First-principles data

Tm2MoO6 in C2/c was studied in r2SCAN, where its electron density of states mass equals 8.5 m_e, its effective density of conduction states at 300 K equals 6.3e+20 per cm³, its distance to the next conduction band equals 0.00 eV, its hole mass equals 2.2 m_e, its hole density of states mass equals 5.8 m_e and its effective density of valence states at 300 K equals 3.5e+20 per cm³.
Within r2SCAN+rVV10, SbN₂F₅ in #71 is found to have an electron density of states mass of 1.4 m_e, an effective density of conduction states at 300 K of 4.2e+19 per cm³, a distance to the next conduction band of 3.48 eV, a hole mass of 9.2 m_e, a hole density of states mass of 21 m_e and an effective density of valence states at 300 K of 2.4e+21 per cm³.
Within r2SCAN+rVV10, Cs₂KTlCl₄ in #10 is found to have an electron density of states mass of 0.72 m_e, an effective density of conduction states at 300 K of 1.5e+19 per cm³, a distance to the next conduction band of 0.79 eV, a hole mass of 2.2 m_e, a hole density of states mass of 2.4 m_e and an effective density of valence states at 300 K of 9.1e+19 per cm³.
Within r2SCAN+rVV10, Ba3Sr3As4P2 in P-62m is found to have an electron density of states mass of 0.40 m_e, an effective density of conduction states at 300 K of 6.3e+18 per cm³, a distance to the next conduction band of 0.52 eV, a hole mass of 0.97 m_e, a hole density of states mass of 1.6 m_e and an effective density of valence states at 300 K of 4.8e+19 per cm³.
Within r2SCAN+rVV10, Cs₂Pm₂PaSe₆ in #12 is found to have an electron density of states mass of 1.1 m_e, an effective density of conduction states at 300 K of 3e+19 per cm³, a distance to the next conduction band of its spin of 0.03 eV, a distance to the conduction bottom of the other spin of 0.08 eV, a hole density of states mass of 12 m_e and an effective density of valence states at 300 K of 1e+21 per cm³.
Within r2SCAN+rVV10, KCrP2Se7 in C2 is found to have an electron density of states mass of 3.1 m_e, an effective density of conduction states at 300 K of 1.3e+20 per cm³, a distance to the next conduction band of its spin of 0.01 eV, a hole mass of 2.0 m_e, a hole density of states mass of 3.6 m_e and an effective density of valence states at 300 K of 1.7e+20 per cm³.
TlPb2CeBr8 in P2/m was studied in r2SCAN+U, where its electron density of states mass equals 11 m_e, its effective density of conduction states at 300 K equals 9.3e+20 per cm³, its distance to the next conduction band of its spin equals 0.00 eV, its distance to the conduction bottom of the other spin equals 0.62 eV, its hole density of states mass equals 19 m_e and its effective density of valence states at 300 K equals 2.1e+21 per cm³.
Within r2SCAN+rVV10, Cs₃AsS₄ in #217 is found to have an electron density of states mass of 1.2 m_e, an effective density of conduction states at 300 K of 3.4e+19 per cm³, a distance to the next conduction band of 1.90 eV, a hole mass of 3.7 m_e, a hole density of states mass of 6.7 m_e and an effective density of valence states at 300 K of 4.4e+20 per cm³.
Within r2SCAN+rVV10, C₄H₇NO₆ in #14 is found to have an electron density of states mass of 9.4 m_e, an effective density of conduction states at 300 K of 7.2e+20 per cm³, a distance to the next conduction band of 0.00 eV, a hole mass of 5.3 m_e, a hole density of states mass of 11 m_e and an effective density of valence states at 300 K of 9.2e+20 per cm³.
Within r2SCAN, AcAmZr2O7 in Imma is found to have an electron density of states mass of 9.1 m_e, an effective density of conduction states at 300 K of 6.9e+20 per cm³, a distance to the next conduction band of its spin of 0.00 eV, a distance to the conduction bottom of the other spin of 1.65 eV, a hole mass of 6.4 m_e and a hole density of states mass of 7.3 m_e.
SrLaON in #51 was studied in r2SCAN, where its electron density of states mass equals 0.43 m_e, its effective density of conduction states at 300 K equals 7.1e+18 per cm³, its distance to the next conduction band equals 0.59 eV, its hole mass equals 0.70 m_e, its hole density of states mass equals 3.3 m_e and its effective density of valence states at 300 K equals 1.5e+20 per cm³.
Within r2SCAN+rVV10, C₂H₅N₅ in #14 is found to have an electron density of states mass of 1.9 m_e, an effective density of conduction states at 300 K of 6.7e+19 per cm³, a distance to the next conduction band of 0.03 eV, a hole mass of 7.6 m_e, a hole density of states mass of 13 m_e and an effective density of valence states at 300 K of 1.2e+21 per cm³.